Simulation summary

LaRh2In2B (P4/mmm, No. 123)
functional: HSE06
remark: without LO-TO splitting
top optical phonon: 445 cm⁻¹

In2B2AsP3 (P3m1, No. 156)
functional: r2SCAN
remark: without LO-TO splitting
top optical phonon: 832 cm⁻¹